Calculated properties

With SevenNet-0 (machine-learned potential), we obtain for Pb₂SnTiO₆ (lead tin titanium oxide) (P4/mmm) an atomic volume of 13 Å^3/atom.
With PET-MAD-S 1.6 (machine-learned potential), we obtain for Cd₂HfSnO₆ (cadmium hafnium tin oxide) (I4mm) (under 6 GPa) an atomic volume of 13 Å^3/atom.